Computed values

NiAl(110) coating on LiYF4(101) (scheelite type) | r2SCAN+rVV10 (remark: this method failed a lab check: a work of adhesion's change between two substrates) | work of separation 0.56 J/m² | work of adhesion (at most twice the metal's surface energy) 0.56 J/m² | contact angle 136 degrees